Calculations on Ca1 Hf2 O6 Pb1 (P4/mmm) with DFT-PBEsol yield a V/N of 13.6 A^3/atom.